DFT results

amorphous HfSiO4 network, reaction Si-O + H2 → Si-H + H-O of one molecule with one Si-O bond, at one 1.62 Å bond picked for a low transition state, with the attacked Si bonded to 4 O, and the leaving O to 1 Si and 2 Hf at angles of 98° and 155° to the bond, before the molecule comes by r2SCAN+rVV10 (remark: a learned potential made the glass) => partial charge of the attacked silicon from Bader analysis 3.22 e, net atomic charge of the leaving O from Bader analysis -1.50 e
clean Si0.75Ge0.25(001)-(2×1) strained to Si (−1.0%), reaction Al (adatom) + Si (top layer) → Al (top layer) + Si (adatom) (an adatom's exchange into the top layer), 2.36 nm² surface cell by r2SCAN+rVV10 (remark: not checked against measurements; one random arrangement of the alloy) => energy of the products relative to the reactants 0.27 eV
VF3 (R-3c, #167) by RPBE//rev-vdW-DF2 (remark: not checked against measurements; open d shells are described poorly without a U) => enthalpy of formation at 298 K from solid V and F2 gas at 1 bar (harmonic approximation) -2.766 eV/atom
isolated neutral Ti–Sb atom pair, CM-frame energies, classical scattering off the repulsive wall of the lowest electronic state found by scalar-relativistic CCSD(T) (remark: not checked against measurements; less sure, as one determinant describes the pair poorly) => elastic momentum-transfer cross section Qm at 100 eV 4.70 Å², elastic momentum-transfer cross section Qm at 300 eV 2.84 Å², elastic momentum-transfer cross section Qm at 1000 eV 1.45 Å², elastic momentum-transfer cross section Qm at 3000 eV 0.743 Å²
wurtzite AlN, substitutional oxygen impurity at the nitrogen site neighboring an aluminum vacancy defect, charge 0, spin 1, about Cs symmetry, nucleus: O with 3 Al at 1.82 Å, part of the defect, 3.55 Å from the atom with the most spin by DD-PBE0 on HSE06 geometries => ¹⁷O A_iso 1.30 MHz, axial component of the ¹⁷O hyperfine tensor, (A∥ − A_iso)/2 0.12 MHz, ¹⁷O CQ 3.39 MHz, local spin population from Voronoi analysis -0.001 electrons
gaseous Ti(C5Me5)(OMe)3, name: trimethoxo(pentamethylcyclopentadienyl)titanium by PBE0-D3(BJ)//ωB97X-D3(BJ) (remark: not checked against measurements) => vertical IP 7.58 eV, adiabatic IE 6.91 eV, electron affinity E(optimized neutral) − E(optimized anion) 0.39 eV, anion VDE 0.90 eV
polar Pca2₁ phase of Hf0.5Zr0.5O2 with 6.25 cat.% La and compensating vacancies on 1.56% of O sites, (111)-oriented film at 0% epitaxial strain, biaxial, one Hf15Zr15La2O63 special quasirandom structure, uniform switching through the Pbcm phase, oxygen ions passing through the cation planes by DFT (PBEsol) (remark: not checked against measurements) => ferroelectric switching barrier 138.4 meV per formula unit, reaction energy of polarization switching, E_final − E_initial, without dopant rearrangement 5.1 meV per formula unit, spontaneous polarization Ps (half the switched charge along c) 65.7 μC/cm2
gaseous ZrCl4⁻, doublet, anion of: zirconium tetrachloride by ωB97X-D3(BJ) => r(Zr-Cl) (center to ligand) 2.422 angstrom, Cl-Zr-Cl bond angle (min.) 100 °, maximum Cl-Zr-Cl angle 130 °
monoclinic HfO2 (P21/c), interstitial B, net spin 1 μB at charge +2 and 0 μB at charge +1, in a metastable form at charge +2 by r2SCAN + one-dimensional multiphonon theory with HSE06 coupling (remark: one charge is never the lowest (negative U); other routes probably dominate; such values missed their lab check badly, and real capture can be far faster) => electron-capture cross section of the +2 charge state at 300 K, direct multiphonon process 2.2e-15 cm²
GeCl4 adsorbed on Si0.5Ge0.5(100)-(2×1), with one H on each dimer atom, coverage 0.82 per nm², intact by HSE06-D3//r2SCAN+rVV10 (remark: not checked against measurements; one random arrangement of the alloy; at best metastable, as a reacted form is lower in r2SCAN+rVV10) => electronic adsorption energy ΔE_ads, exothermic negative -0.52 eV
amorphous TiO2 with 4.1 OH per nm², carrying the product of O-H* + Ru(tmm)(CO)3 → O-Ru(CO)3(tmm·H)*, reaction Ru(CO)3(tmm·H)* + H2 → Ru(CO)2(tmm·H)(H2)* + CO, 1.46 nm² cell, gas at 10 Pa by transition-state theory on ωB97M-V//r2SCAN+rVV10 (remark: not checked against measurements; a lower path may exist; one patch of a glass that a learned potential made; with estimated vibrations) => log10 k_fwd (k_fwd in s⁻¹, adsorbed reactant) at 250 °C -2.6
gas-phase reaction RhI3 → RhI2 + I by a collision-limit estimate on ωB97M-V//PBE0-D3(BJ) (remark: not checked against measurements; unsure, as CCSD(T) disagrees; a ground state's spin is unsure) => log10 of an upper bound on the high-pressure rate constant in s⁻¹ at 200 °C 0.5, log10 of an upper bound on the high-pressure rate constant in s⁻¹ at 300 °C 3.3, log10 of an upper bound on the high-pressure rate constant in s⁻¹ at 400 °C 5.2
the gas-phase dissociative electron attachment e⁻ + MeCHO → HCO + CH3⁻, parent molecule: acetaldehyde by CCSD(T)//ωB97X-D3(BJ) (remark: not checked against measurements) => reaction threshold energy from thermochemistry at 0 K 3.49 eV
a free-standing (001) film of 8 cation layers cut from polar orthorhombic (Pca21) Hf0.5Zr0.5O2, polar axis c, Hf and Zr in alternate planes, with 2 H2O taken up on each face per 26 Å² cell, faces named by its polarization as cut by r2SCAN+rVV10 (remark: not checked against measurements; the film left that phase as it relaxed, and what it became depends on the search) => mean bond distance from O to its 3 nearest-neighbor cations at the surface the polarization points toward 2.09 angstrom, avg. Bader charge of O (CN = 3, +P surface) -1.30 e, mean metal–OH distance for OH bonded to 2 metal atoms at the positive polar face 2.19 angstrom, average QTAIM charge of OH with 2 cation neighbors at the surface with positive polarization charge -0.70 e
gaseous CF3O, name: trifluoromethoxy radical by r2SCAN-D4//ωB97X-D3(BJ) (remark: not checked against measurements) => vertical IP 13.29 eV, E(neutral) − E(anion) with both at the neutral equilibrium geometry 3.31 eV, anion VDE 5.18 eV
reaction [Al(H2O)6]³⁺ + C4H5NO4²⁻ ⇌ [Al(C4H5NO4)(H2O)3]⁺ + 3 H2O in aqueous solution, ligand, in any protonation state: iminodiacetate by r2SCAN-D4/SMD//B3LYP-D4 with no outer waters (remark: the same calculation in ωB97M-V/SMD missed its lab check; the method's mean absolute error on like measurements is 8.8 log units) => log K for binding at 25 °C 29.2
NiSi2 (Fm-3m, #225), interstitial fluorine by RPBE (remark: not checked against measurements; the real crystal may never be dilute in its defects) => relative formation energy of F (most stable site = 0) under extreme Ni-rich conditions, at which a native defect forms at no energy cost 0.76 eV, relative formation energy of F (most stable site = 0) under extreme Si-rich conditions, at which a native defect forms at no energy cost 0.73 eV, formation energy relative to the most stable F site, at the midpoint of the chemical potential range 0.43 eV
gaseous CoF, name: cobalt monofluoride by ωB97M-V//ωB97X-D3(BJ) (remark: a ground state's spin is unsure; spin-contaminated) => lowest-energy spin multiplicity 3
SiHCl2/NiSi(111) (Ni/Si termination, acac precoverage 1.9 × 10¹⁴ cm⁻²), 1.54 nm² cell, acac: acetylacetonate by rev-vdW-DF2 => shortest adsorbate-surface Si-Si bond length 2.39 angstrom, chlorine–silicon bond length in the adsorbate 2.10 angstrom, silicon–hydrogen bond length in the adsorbate 1.49 angstrom
gas-phase dissociative electron attachment e⁻ + NbF4(NHMe) → NbF3(NHMe)⁻ + F by B2GP-PLYP-D3(BJ)//ωB97X-D3(BJ) (remark: not checked against measurements) => reaction threshold energy from thermochemistry at 0 K 4.46 eV
fluorine-passivated Si(100)-2×1 surface with a single F on every dimer atom, surface F atom (bonded to Si, and to Al of the adsorbate; level with the adsorbate-free surface's top heavy atom) beside reacted AlCl3 (split into AlCl2F (with F from the slab, on F) and Cl (on Si)), θ = 0.85 nm⁻² by r2SCAN+rVV10 (remark: other products may be lower) => d_F-Si 1.70 angstrom, surface–adsorbate F–Al bond length 1.93 angstrom
elementary step WOF3* + * → WOF2* + F* on W(110) by rev-vdW-DF2 => dTS(W-F), breaking bond 2.53 angstrom, transition-state imaginary-mode wavenumber with immobile slab atoms, sign dropped 81 cm⁻¹, transition-state net Bader charge of the adsorbate -1.34 e, zero-point energy contribution to the forward activation barrier -0.02 eV
I2 adsorbed on Si-terminated tetragonal MoSi2(112) by detailed balance with unit sticking on optB88-vdW//rev-vdW-DF2 (remark: the same calculation in rev-vdW-DF2 missed its lab check on binding energies) => lg(k_des/s⁻¹) at T = 200 °C 2.2, lg(k_des/s⁻¹) at T = 300 °C 4.5, lg(k_des/s⁻¹) at T = 400 °C 6.0
amorphous MoO3 with 4.1 × 10¹⁴ OH/cm² (model of Mo native oxide), reaction MoCl5 → MoCl4* + Cl*, supercell area 1.46 nm², p_gas = 10 Pa by transition-state theory on rev-vdW-DF2//r2SCAN+rVV10 (remark: this method missed its lab check on sticking probabilities; an upper limit; from a constrained structure, not a true saddle; one patch of a glass that a learned potential made; with estimated vibrations) => log10 k_fwd (k_fwd in s⁻¹, adsorbed reactant) at 250 °C 9.9